Task: estimate the r²SCAN+rVV10 result for the reaction GaCl(g) + NH2* → NH(GaHCl)* (insertion in a surface bond) at a surface In atom on otherwise H-covered InN(0001) (H on three top atoms in four, a neighbouring In bears H, 1.30 nm² cell) (remark: other bonds change too; the surface rearranged as it relaxed).
Answer: Ga-N distance at the transition state (a bond that the reaction forms) 1.94 Å, Ga-H distance at the transition state (a bond that the reaction forms) 1.62 Å, N-H distance at the transition state (a bond that the reaction breaks) 1.65 Å and lower bound on the transition state's imaginary frequency 1305 cm-1